First-principles data

1. Ba2AuIn [P2_1/m]: r2SCAN states at the Fermi level 0.34 per eV per atom
2. Y10In3As3 [P-62m]: r2SCAN site moments (As) -0.03 μB